First-principles data

glassy Si2N2O, reaction Si-O + HF → Si-F + H-O of one molecule with one Si-O bond, attack on Si bonded to 1 O and 3 N, cleaving one typical 1.64 Å bond to O that bridges 2 Si at 122°
functional: rev-vdW-DF2 on r2SCAN+rVV10 geometries
remark: not checked against measurements; a learned potential made the glass
energy of the molecule beside the bond before it reacts (relative to the free gas and the empty glass): 0.10 eV

Si substituting for Ni at the metastable form of the coincidence interface of Si-terminated NiSi2(111) with N-terminated TiN(111), one antisite atom per 0.88 nm², matched at 7:12 surface cells, rotated by 10.9°, TiN strained by -2.8% and -2.8%
functional: RPBE
remark: the same calculation in r2SCAN missed its lab check; an idealized interface, with no sites tried inside the TiN; the clean interface may be only metastable; the conductor would break within itself first; the fracture surfaces are metastable
Rice-Wang change in the work of separation per antisite atom (negative if embrittling) (antisite atom on the TiN fracture surface): -0.78 eV

Mn at the Σ17 (410)[001] symmetric tilt grain boundary in fcc Cu, substituted for Cu, areal solute concentration 1.26 atoms/nm²
functional: r2SCAN + Landauer transport
remark: this method missed its lab check on pure metals' clean boundaries; the functionals differ widely on the added resistance; what a magnetic solute adds depends strongly on the functional; may not be converged
specific resistance added to the clean boundary's: 0.016 fΩ m²
specific resistance: 0.145 fΩ m²
mean electron reflection probability: 14.2 %
Landauer conductance per area: 0.9744 ×10¹⁵ S/m²

a-In-Zn-O (cation ratio In:Zn = 1:1), O atom (bonded to 3 In and 1 Zn at 1.91 to 2.26 Å), quenched sample no. 4, free of defects
functional: r2SCAN with semicore states
remark: such values missed their lab check; a learned potential made the glass
quadrupole coupling C_Q of ¹⁷O: 2.05 MHz

a-InGaZnO (In:Ga:Zn = 4:2:3), O atom (bonded to 1 In and 2 Zn; 3.96 Å from the defect) at an O vacancy (charge 0; the missing O was bonded to 1 In, 1 Ga and 1 Zn; nearest metals Ga at 1.6 Å, Zn at 1.7 Å, In at 2.3 Å, In at 3.0 Å and Zn at 3.1 Å)
functional: r2SCAN
remark: not checked against measurements; a learned potential made the glass; with the core hole its sign may differ
initial-state O 1s binding-energy shift (relative to its element's mean in the defect-free film): -0.28 eV
initial-state O 1s binding-energy shift (relative to the same atom without the defect): 0.04 eV

pristine NiAl(110), reacted SiH3Cl (split into SiH3 (on Ni) and Cl (on Al and Ni)), at a coverage of 1.08/nm²
functional: r2SCAN on r2SCAN+rVV10 geometries
remark: other products may be lower
work function with the adsorbate: 4.72 eV

a-InGaZnO (In:Ga:Zn = 4:1:1), O atom (bonded to 4 In; 2.80 Å from the defect) at interstitial H (charge -1; as a hydroxyl; nearest metals Ga at 2.4 Å, In at 2.6 Å, In at 2.7 Å, In at 2.8 Å and In at 3.2 Å)
functional: HSE06 on r2SCAN geometries
remark: such values missed their lab check; a learned potential made the glass; metals trap two of the electrons, and in HSE06 such forms are almost never as stable as charge +1; includes a lasting rearrangement of the glass
quadrupole coupling C_Q of ¹⁷O: -2.77 MHz

the gas-phase ion-pair formation e⁻ + Si(iBu)F2 → SiF2⁻ + iBu⁺ (rearranged) + e⁻
functional: ωB97M-V//ωB97X-D3(BJ)
remark: not checked against measurements
thermochemical threshold energy at 0 K: 7.65 eV